First-principles data

tetragonal MgZn2WN4(100) (I-42m), 9.4 Å film; PBEsol; calculated Eg: 0.42 eV
rhombohedral Sc4Ru2ZnGa (R-3m); PBEsol; DOS within ~0.2 eV of EF: 0.564 states/eV per atom; VRH shear modulus G: 43.55 GPa; Young's modulus E in the Hill approximation: 116.8 GPa; stiffness matrix element C11: 189.0 GPa; stiffness matrix element C12: 94.39 GPa; stiffness matrix element C13: 84.25 GPa
M-YTaO4, point defect As_O (3-fold site), 1 in 16; PBEsol; M_tot per cell: 1 Bohr magnetons
Sr4Zn2N2AsP (Pm); HSE06 (remark: doubtful: it includes the strain energy of another functional's geometry); excess enthalpy over a mechanical mixture of P21/m Sr2ZnNAs and P21/m Sr2ZnNP: 1.730 meV atom⁻¹
tetragonal YB4 (P4/mbm), point defect Cl_B (site 2 of 3), 1 in 32; r²SCAN; substitutional energy: 5.66 eV
rhombohedral CsCaI3(10-10) (R-3c), 5.0 Å film; PBEsol; EA: 2.30 eV
triclinic LaCoN3(100) (P-1), 8.1 Å film; HSE06; calculated Eg (direct): 1.740 eV
Cs4Na2Li2TeSe3 (Fmm2); PBEsol; average high-frequency dielectric constant: 4.438; directionally averaged long-wavelength refractive index: 2.107
rhombohedral Hf2V3Rh (R-3m); optB88-vdW; DOS within ~0.4 eV of EF: 0.949 states/eV per atom
Ta2CN (Cmc21), S substituting for N, 1 in 8; r²SCAN; DOS within ~0.4 eV of EF: 0.476 states/eV per atom
In6ReO12 (R-3), neutral O vacancy (3-fold site), 38-atom cell; LDA (remark: doubtful: the moment doesn't fit the electron count, so bands are partly filled on this k-mesh); M_tot per cell: 3.779 Bohr magnetons; largest atomic spin magnetic moment: 1.873 Bohr magnetons
tetragonal TiNb2Sn (P4_2/mmc), point defect Zr_Nb, 1 in 16; r²SCAN; substitutional energy: -0.06 eV
orthorhombic NaIn2I3(001) (Immm), 14.3 Å film; r²SCAN; specific surface energy: 0.11 J m⁻²
tetragonal MgHf2Ir3(101) (P4/mmm), 12.0 Å film; HSEsol; E_vac − EF: 3.57 eV
orthorhombic ScIn3AlN5 (Imm2); PET-OMAD-S (machine-learned potential); cell volume per atom: 14.1 Å3/atom
TiTe (Pnma); r²SCAN; lattice parameter a: 6.799 Å; cell length b: 3.780 Å; c-axis lattice parameter: 6.713 Å